1. otherwise H-covered Si(110), reaction CH3* + H* → CH4(g) (recombinative desorption) at two bonded surface atoms (Si-CH3 and Si-H), 1.25 nm² cell: r2SCAN+rVV10 ZPVE correction to the barrier height, referenced to the path's starting point -0.10 eV, zero-point energy correction to the reaction energy to the separated products 0.00 eV